DFT results

PBE gives a free-standing 2D crystal of MoS₂ (+1% uniaxial strain along the shortest lattice vector) a mean distance to the closest neighbouring atom of 2.410 Å, a distance between the outermost atomic planes of 3.118 Å, a minimum first-shell distance around S of 2.410 Å, a maximum distance from S to its first-shell neighbors of 2.419 Å and an in-plane transverse strain of -0.248 %.

PBE gives ordered Cs₀.₅K₀.₅Cl₀.₅I₀.₅ (space group R3m, rhombohedral) ([1-100]–[0001] shear strain: +3.38%) a mean distance to the closest neighbouring atom of 3.383 Å, a minimum first-shell distance around K of 3.269 Å and a maximum distance from K to its first-shell neighbors of 3.584 Å.

PBE predicts that VWCr₂N₂ (space group P4mm, tetragonal) (constrained to the NbWCr₂N₂ lattice) (remark: doubtful) has a mean distance to the closest neighbouring atom of 2.042 Å and an average nearest-neighbor distance at the 5-coordinate V site of 2.164 Å.

PBEsol predicts that Cu₃Au₃Sn₂ (space group P-6m2, hexagonal) (remark: doubtful) has a mean distance to the closest neighbouring atom of 2.730 Å.

PBE gives TiSi (space group Cmmm, orthorhombic) ((001) in-plane biaxial strain of +3%, no out-of-plane cell relaxation) a mean distance to the closest neighbouring atom of 2.678 Å, a minimum first-shell distance around Si of 2.678 Å and a maximum distance from Si to its first-shell neighbors of 2.877 Å.

PBE predicts that RuCo4Si10 (space group I4/mmm) (+2% biaxial strain in the (001) plane, other dimensions held) has a mean distance to the closest neighbouring atom of 2.357 Å, a minimum first-shell distance around Si of 2.344 Å and a maximum distance from Si to its first-shell neighbors of 2.724 Å.

PBE predicts that a free-standing 2D crystal of MoSSe has a mean distance to the closest neighbouring atom of 2.472 Å, a distance between the outermost atomic planes of 3.334 Å, a unit cell dimension a of 3.220 Å and an average nearest-neighbor distance at the 6-coordinate Mo site of 2.499 Å.

PBEsol gives Pb₂OF₅ (space group C2/m, monoclinic) (constrained to the Sn₂OF₅ lattice) a mean distance to the closest neighbouring atom of 2.077 Å and a mean distance between the Pb site and its first-shell neighbors of 2.192 Å.

PBEsol gives ZrNb₃ (space group Cmmm, orthorhombic) ((001) in-plane biaxial strain of +2.4%, no out-of-plane cell relaxation) a mean distance to the closest neighbouring atom of 2.815 Å, a minimum first-shell distance around Zr of 2.973 Å and a maximum distance from Zr to its first-shell neighbors of 3.499 Å.

PBE predicts that Sc3GaN4 (space group Cmmm) (on the lattice of Sc3InN4) has a mean distance to the closest neighbouring atom of 2.256 Å and an average nearest-neighbor distance at the 6-coordinate Ga site of 2.276 Å.

PBE gives Ga₃AsSb₂ (space group Imm2, orthorhombic) (ε = -2.4% along [100], all other strain components zero) a mean distance to the closest neighbouring atom of 2.542 Å, a minimum first-shell distance around Ga of 2.485 Å and a maximum distance from Ga to its first-shell neighbors of 2.677 Å.

PBEsol predicts that YSc2N3 (space group Immm) (+1% uniaxial strain along [100], other dimensions held) has a mean distance to the closest neighbouring atom of 2.262 Å, a minimum first-shell distance around Sc of 2.237 Å and a maximum distance from Sc to its first-shell neighbors of 2.322 Å.

LDA predicts that Rb₂Cr₂O₇ (space group C2/c, monoclinic) (ε = +3% along [010], all other strain components zero) has a mean distance to the closest neighbouring atom of 1.838 Å, a minimum first-shell distance around Rb of 2.787 Å and a maximum distance from Rb to its first-shell neighbors of 3.066 Å.

PBE gives B2 PdAl (space group Pm-3m, cubic) ((110) in-plane biaxial strain of +1%, no out-of-plane cell relaxation) a mean distance to the closest neighbouring atom of 2.673 Å, a minimum first-shell distance around Al of 2.673 Å and a maximum distance from Al to its first-shell neighbors of 2.691 Å.

PBEsol predicts that ZrNi₄Zn (space group F-43m, cubic) (ε = +1.6% along [001], all other strain components zero) has a mean distance to the closest neighbouring atom of 2.487 Å, a minimum first-shell distance around Zr of 2.777 Å and a maximum distance from Zr to its first-shell neighbors of 2.908 Å.

PBE gives a free-standing 2D crystal of Hf₂TiSe₃Te₃ (in-plane εxx = εyy = +1%) a mean distance to the closest neighbouring atom of 2.703 Å, a distance between the outermost atomic planes of 3.506 Å, a minimum first-shell distance around Se of 2.588 Å and a maximum distance from Se to its first-shell neighbors of 2.698 Å.

PBEsol predicts that CoNiCu (space group I4mm, tetragonal) ((100) in-plane biaxial strain of +2%, no out-of-plane cell relaxation) has a mean distance to the closest neighbouring atom of 2.444 Å, a minimum first-shell distance around Co of 2.434 Å and a maximum distance from Co to its first-shell neighbors of 2.563 Å.

PBEsol predicts that Ru₄N₃ (space group I4/mmm, tetragonal) (constrained to the Nb₄N₃ lattice) has a mean distance to the closest neighbouring atom of 2.162 Å and a mean distance between the Ru site and its first-shell neighbors of 2.203 Å.

PBE predicts that KLaZr₂O₆ (space group I-42m, tetragonal) ((001) in-plane biaxial strain of +1.6%, no out-of-plane cell relaxation) has a mean distance to the closest neighbouring atom of 2.233 Å, a minimum first-shell distance around Zr of 2.114 Å and a maximum distance from Zr to its first-shell neighbors of 2.142 Å.

PBE predicts that CaMnSe₃ (space group I4/m, tetragonal) (under biaxial strain of +0.75% in the (110) plane) (remark: not the ground state; doubtful: the cell's symmetry or starting geometry may have kept it from a lower structure) has a mean distance to the closest neighbouring atom of 2.634 Å, a minimum first-shell distance around Mn of 2.401 Å and a maximum distance from Mn to its first-shell neighbors of 2.421 Å.

PBE gives a free-standing 2D crystal of ordered AlTe₀.₅Se₀.₂₅S₀.₂₅ a mean distance to the closest neighbouring atom of 2.520 Å, a distance between the outermost atomic planes of 5.067 Å, a unit cell dimension a of 3.904 Å, a b-axis length of 6.750 Å and an average nearest-neighbor distance at the 4-coordinate Al site of 2.561 Å.

PBE predicts that TiWO₅ (space group Pmn2₁, orthorhombic) ((001) in-plane biaxial strain of +1%, no out-of-plane cell relaxation) has a mean distance to the closest neighbouring atom of 1.806 Å, a minimum first-shell distance around W of 1.754 Å and a maximum distance from W to its first-shell neighbors of 2.225 Å.

r2SCAN+D3(BJ) gives GeBr₄ (space group P-43m, cubic) ((001) in-plane biaxial strain of +4.5%, no out-of-plane cell relaxation) a mean distance to the closest neighbouring atom of 2.282 Å, a minimum first-shell distance around Ge of 2.282 Å and a maximum distance from Ge to its first-shell neighbors of 2.282 Å.

rev-vdW-DF2 gives Ge₂As₂Te₅ (space group P-3m1, trigonal) ((0001) in-plane biaxial strain of +4.5%, no out-of-plane cell relaxation) a mean distance to the closest neighbouring atom of 2.985 Å, a minimum first-shell distance around Te of 2.916 Å and a maximum distance from Te to its first-shell neighbors of 3.103 Å.

PBE gives MoO₂ (space group P4₂/mnm, tetragonal) (constrained to the MnO₂ lattice) a mean distance to the closest neighbouring atom of 1.843 Å and an average nearest-neighbor distance at the 6-coordinate Mo site of 1.903 Å.

PBE gives a sheet of Ti3SnS8 (on the lattice of Zr3SnS8) a mean distance to the closest neighbouring atom of 2.499 Å, a distance between the outermost atomic planes of 2.698 Å and an average nearest-neighbor distance at the 6-coordinate Ti site of 2.491 Å.

PBEsol predicts that Ta₂O₅ (space group Cmmm, orthorhombic) ((001) in-plane biaxial strain of +1.6%, no out-of-plane cell relaxation) has a mean distance to the closest neighbouring atom of 1.955 Å, a minimum first-shell distance around Ta of 1.928 Å and a maximum distance from Ta to its first-shell neighbors of 2.231 Å.

PBE+D3(BJ) gives ordered BiSbSe₁.₅Te₁.₅ (space group Cm, monoclinic) ((001) in-plane biaxial strain of +3%, no out-of-plane cell relaxation) a mean distance to the closest neighbouring atom of 2.938 Å, a minimum first-shell distance around Bi of 2.905 Å and a maximum distance from Bi to its first-shell neighbors of 3.228 Å.

PBE predicts that GeCSe₄ (space group Cc, monoclinic) ([100]–[010] shear strain: +3.38%) has a mean distance to the closest neighbouring atom of 2.124 Å, a minimum first-shell distance around Ge of 2.392 Å and a maximum distance from Ge to its first-shell neighbors of 2.473 Å.

PBE+D3(BJ) gives HfPtSe₄ (space group C2/m, monoclinic) ((100) in-plane biaxial strain of +3.6%, no out-of-plane cell relaxation) a mean distance to the closest neighbouring atom of 2.593 Å, a minimum first-shell distance around Se of 2.572 Å and a maximum distance from Se to its first-shell neighbors of 2.698 Å.

PBEsol gives Na₂MgSe₂ (space group Ibam, orthorhombic) (ε = +2.4% along [001], all other strain components zero) a mean distance to the closest neighbouring atom of 2.693 Å, a minimum first-shell distance around Se of 2.576 Å and a maximum distance from Se to its first-shell neighbors of 3.393 Å.

PBE gives Mn₃Co₆Ga₂Ge (space group P-3m1, trigonal) (ε = -4.5% along [11-20], all other strain components zero) a mean distance to the closest neighbouring atom of 2.395 Å, a minimum first-shell distance around Ge of 2.392 Å and a maximum distance from Ge to its first-shell neighbors of 2.473 Å.